Calculated properties

compound  method  C-N distance in the transition state (breaking bond) [Å]  magnitude of the transition state's imaginary frequency (rigid slab) [cm-1]  net Bader charge on the adsorbate in the transition state [e]  zero-point correction to the forward barrier [eV]
CH₃NCH₂* fragmentation step giving CH₃N* + CH₂* on a CoSi₂(110) slab with an Co/Si mixed termination  rev-vdW-DF2  2.11  318  -1.53  -0.08